Computed values

Calculations on Mg$_2$SeTe [P3m1] with QSGW yield a computed band-gap energy of 3.73 eV.